{"formula": "Be2Ru", "sg": "P63/mmc", "case": "neutral Be vacancy (site 2 of 2), 36-atom cell", "xc": "r2SCAN meta-GGA", "mean outward shift of the defect site's first shell of neighbours [Å]": -0.033, "largest shift of a host atom [Å]": 0.066}
{"formula": "CuIn₄", "sg": "C2/m", "xc": "r2SCAN meta-GGA", "density of states within about 0.4 eV of the Fermi level [states/eV per atom]": 0.370}
{"formula": "CoNi₂Cu", "sg": "I4/mmm", "case": "(1 0 0) facet, 3.5 Å thick", "xc": "DFT (PBEsol)", "mean distance to the nearest neighbour [Å]": 2.353, "distance between the film's outermost nuclei [Å]": 2.288, "shortest distance between two atoms [Å]": 2.335}
{"formula": "Fe₈Pt", "sg": "I4/mmm", "xc": "vdW-DF2", "theoretical band gap [eV]": 0.00}